AlI3 adsorbed on Al-terminated γ-TiAl(110) precovered with 8.8 CH3 per nm², 1.37 nm² cell | rev-vdW-DF2 (remark: the surface itself rearranges; an adsorbed state may be short-lived; it may split as it lands; the layer has a lower arrangement that the search missed; the search may have missed a lower arrangement of the layer; may include a further rebuilding of the surface; the layer is metastable) | minimum Al-Al bond length between adsorbate and surface: 2.66 Å | shortest adsorbate-to-substrate I–Al bond distance: 2.85 Å | largest Al-I bond length inside the adsorbate: 2.69 Å
AlH(CH<sub>3</sub>)Cl on Al-terminated NiAl(100) | rev-vdW-DF2 | minimum Al-Al bond length between adsorbate and surface: 2.60 Å | shortest adsorbate-to-substrate Cl–Al bond distance: 2.34 Å | shortest adsorbate-to-substrate H–Al bond distance: 1.70 Å | aluminum–carbon bond length in the adsorbate: 1.96 Å | carbon–hydrogen bond length in the adsorbate: 1.10 Å | aluminum–chlorine bond length in the adsorbate: 2.41 Å
AlH3(N(CH3)3) adsorbed on Al-terminated RuAl(100) precovered with 5.6 Cl per nm², slab cell with a surface area of 1.07 nm² | rev-vdW-DF2 (remark: the search may have missed a lower arrangement of the layer) | minimum Al-Al bond length between adsorbate and surface: 2.75 Å | shortest adsorbate-to-substrate Al–Ru bond distance: 3.16 Å | shortest adsorbate-to-substrate H–Al bond distance: 1.70 Å | aluminum–nitrogen bond length in the adsorbate: 2.08 Å | carbon–nitrogen bond length in the adsorbate: 1.49 Å | largest Al-H bond length inside the adsorbate: 1.75 Å